Computed values

crystal & space group & system & functional & result \\
\hline
CoThC$_2$ & Amm2, #38 & - & the bands' velocities (r2SCAN, with PBEsol's spin-orbit correction) & plasma energy in r2SCAN, with any correction for spin-orbit coupling 3.00 eV \\
SrCo2As2 & I4/mmm & - & r2SCAN, from the optical spectrum & plasma energy of the free electrons 3.21 eV \\
Zr$_2$C & R$\bar{3}$m, #166 & - & vdW-DF-cx & formation energy -0.7 eV per atom \\
MoCu$_2$O$_4$ & Fddd, #70 & (011)-oriented surface & r2SCAN+U & surface energy 0.1 J/m² \\
HfGeO4 & I41/a & - & r2SCAN, quasi-harmonic to first order & mean linear thermal expansion at 300 K by r2SCAN 4.7 10⁻⁶/K; mean linear thermal expansion from 300 to 1000 K by r2SCAN 6.0 10⁻⁶/K; mean Grüneisen parameter at 300 K by r2SCAN 1.13; thermal pressure coefficient at 300 K by r2SCAN 3.24 MPa/K \\
CuCo$_3$Sc$_2$ & R$\bar{3}$m, #166 & (10$\bar{1}$1)-oriented surface & r2SCAN & surface energy 2.1 J/m² \\
InBi$_3$S$_6$ & R3m, #160 & - & HSE06+D3 & formation energy -0.5 eV per atom \\
hexagonal Mn$_3$Ge & - & (30$\bar{3}$1)-oriented surface & r2SCAN & work function 4.3 eV \\